* TaNb3As2N2 (Cm): PET-OMAD-S (machine-learned potential) Hill shear modulus 130.9 GPa, Young's modulus E in the Hill approximation 328.3 GPa
* MgZr₂N₃I (P4/mmm): PET-OMAD-S (machine-learned potential) Hill shear modulus 59.36 GPa, Young's modulus E in the Hill approximation 150.8 GPa, second-order elastic constant C11 299.3 GPa, second-order elastic constant C12 122.4 GPa, second-order elastic constant C13 26.12 GPa, second-order elastic constant C33 143.7 GPa
* MgZn5O6 (P3m1): MACE-MPA-0 (machine-learned potential) Hill shear modulus 41.24 GPa, Young's modulus E in the Hill approximation 111.9 GPa, second-order elastic constant C11 191.6 GPa, second-order elastic constant C12 110.1 GPa, second-order elastic constant C13 92.39 GPa, second-order elastic constant C33 192.8 GPa
* Sn₉C (tin carbide) (Cm): PET-OMAD-S (machine-learned potential) Hill shear modulus 17.36 GPa, Young's modulus E in the Hill approximation 46.49 GPa, isotropic Poisson ratio (VRH) 0.339, polycrystalline longitudinal sound velocity 3.446 km s⁻¹, shear sound speed (polycrystalline) 1.702 km s⁻¹, Debye temperature (elastic) 183.2 K
* LiScBi₂O₇ (lithium scandium bismuth oxide) (C2): GGA-PBE Hill shear modulus 35.06 GPa, Young's modulus E in the Hill approximation 91.57 GPa, isotropic Poisson ratio (VRH) 0.306, polycrystalline longitudinal sound velocity 4.463 km s⁻¹, shear sound speed (polycrystalline) 2.361 km s⁻¹
* RbRu₂O₆ (rubidium ruthenium oxide) (Fd-3m): PET-OMat-S (machine-learned potential) Hill shear modulus 74.15 GPa, Young's modulus E in the Hill approximation 183.3 GPa, second-order elastic constant C11 203.1 GPa, second-order elastic constant C12 71.92 GPa, second-order elastic constant C44 80.47 GPa, isotropic Poisson ratio (VRH) 0.236
* RuNi₂AgAl₄ intermetallic (P4/mmm): PET-OMat-S (machine-learned potential) Hill shear modulus 44.40 GPa, Young's modulus E in the Hill approximation 121.3 GPa, second-order elastic constant C11 246.0 GPa, second-order elastic constant C12 70.02 GPa, second-order elastic constant C13 137.6 GPa, second-order elastic constant C33 171.2 GPa
* MoB4 (Immm): MACE-MPA-0 (machine-learned potential) Hill shear modulus 211.0 GPa, Young's modulus E in the Hill approximation 503.3 GPa, highest zone-center phonon frequency of the computed cell 833.4 cm-1, isotropic Poisson ratio (VRH) 0.193, polycrystalline longitudinal sound velocity 10.18 km s⁻¹, shear sound speed (polycrystalline) 6.281 km s⁻¹
* TaNb₂C₃ (tantalum niobium carbide) (P-3m1): SevenNet-0 (machine-learned potential) Hill shear modulus 132.8 GPa, Young's modulus E in the Hill approximation 346.5 GPa, second-order elastic constant C11 464.0 GPa, second-order elastic constant C12 192.8 GPa, second-order elastic constant C13 231.3 GPa, second-order elastic constant C33 417.4 GPa
* vacancy-ordered double perovskite Cs₂ZrI₆: GGA-PBE Hill shear modulus 4.05 GPa, Young's modulus E in the Hill approximation 10.34 GPa, second-order elastic constant C11 11.44 GPa, second-order elastic constant C12 5.79 GPa, second-order elastic constant C44 5.16 GPa
* Sr₂Ca₂Sb₂O (Imm2): r²SCAN Hill shear modulus 29.83 GPa, Young's modulus E in the Hill approximation 72.89 GPa
* NaAgF2 (P4/mmm): GGA-PBEsol Hill shear modulus 15.06 GPa, Young's modulus E in the Hill approximation 41.82 GPa, second-order elastic constant C11 77.92 GPa, second-order elastic constant C12 63.42 GPa, second-order elastic constant C13 43.86 GPa
* ZnNiPCl (I-4m2): MACE-MPA-0 (machine-learned potential) Hill shear modulus 11.05 GPa, Young's modulus E in the Hill approximation 31.60 GPa, second-order elastic constant C11 90.50 GPa, second-order elastic constant C12 88.28 GPa, second-order elastic constant C13 51.24 GPa, second-order elastic constant C33 114.8 GPa
* SnSi3CGe3 (R3m): PET-OMat-S (machine-learned potential) Hill shear modulus 45.81 GPa, Young's modulus E in the Hill approximation 115.0 GPa, second-order elastic constant C11 152.4 GPa, second-order elastic constant C12 50.12 GPa, second-order elastic constant C13 35.65 GPa, second-order elastic constant C33 156.9 GPa
* rocksalt InN (Fm-3m): PET-OMAD-S (machine-learned potential) Hill shear modulus 99.70 GPa, Young's modulus E in the Hill approximation 250.7 GPa, second-order elastic constant C11 270.6 GPa, second-order elastic constant C12 122.7 GPa, second-order elastic constant C44 121.8 GPa, isotropic Poisson ratio (VRH) 0.257
* ScGa₂AlO₆ (scandium gallium aluminum oxide) (Cm): SevenNet-l3i5 (machine-learned potential) Hill shear modulus 69.87 GPa, Young's modulus E in the Hill approximation 181.4 GPa, isotropic Poisson ratio (VRH) 0.298, polycrystalline longitudinal sound velocity 7.326 km s⁻¹, shear sound speed (polycrystalline) 3.930 km s⁻¹, Debye temperature (elastic) 582.6 K
* Ta₆AuAg intermetallic (Pm-3): SevenNet-l3i5 (machine-learned potential) Hill shear modulus 36.04 GPa, Young's modulus E in the Hill approximation 101.7 GPa, second-order elastic constant C11 295.3 GPa, second-order elastic constant C12 139.4 GPa, second-order elastic constant C44 20.24 GPa
* MnSeTe (P21/c): PET-OMat-S (machine-learned potential) Hill shear modulus 59.39 GPa, Young's modulus E in the Hill approximation 147.6 GPa
* α-Ti: PET-OMat-S (machine-learned potential) Hill shear modulus 60.30 GPa, Young's modulus E in the Hill approximation 152.5 GPa, second-order elastic constant C11 196.1 GPa, second-order elastic constant C12 45.58 GPa, second-order elastic constant C13 72.09 GPa, second-order elastic constant C33 202.6 GPa; vs experiment: shear modulus 44.8 GPa (polycrystal, 298 K), Young's modulus 117 GPa (hcp), C11 162.4 GPa (single crystal), C12 92 GPa (hcp), C13 69 GPa (α, hexagonal close-packed, single crystal, 298 K, adiabatic), C33 180.7 GPa (α, hexagonal close-packed, single crystal, 298 K, adiabatic)
* CoAuSn8 (C222): MACE-MPA-0 (machine-learned potential) Hill shear modulus 17.54 GPa, Young's modulus E in the Hill approximation 47.66 GPa
* Pb₂SnTiO₆ (lead tin titanium oxide) (P4mm): GGA-PBEsol (remark: doubtful) Hill shear modulus 54.21 GPa, Young's modulus E in the Hill approximation 141.7 GPa, second-order elastic constant C44 39.04 GPa, isotropic Poisson ratio (VRH) 0.307, polycrystalline longitudinal sound velocity 4.774 km s⁻¹, shear sound speed (polycrystalline) 2.520 km s⁻¹
* Ni₂PtPd intermetallic (Pmmm): MACE-MPA-0 (machine-learned potential) Hill shear modulus 80.58 GPa, Young's modulus E in the Hill approximation 212.9 GPa, isotropic Poisson ratio (VRH) 0.321, polycrystalline longitudinal sound velocity 4.840 km s⁻¹, shear sound speed (polycrystalline) 2.483 km s⁻¹, Debye temperature (elastic) 349.4 K
* BiAl₃O₆ (bismuth aluminum oxide) (R3): SevenNet-0 (machine-learned potential) Hill shear modulus 83.93 GPa, Young's modulus E in the Hill approximation 214.2 GPa, second-order elastic constant C11 318.1 GPa, second-order elastic constant C12 129.6 GPa, second-order elastic constant C13 75.27 GPa, second-order elastic constant C33 257.5 GPa
* KInSn intermetallic (F-43m): GGA-PBEsol Hill shear modulus 14.68 GPa, Young's modulus E in the Hill approximation 37.08 GPa, second-order elastic constant C11 52.90 GPa, second-order elastic constant C12 12.70 GPa, second-order elastic constant C44 11.87 GPa, isotropic Poisson ratio (VRH) 0.263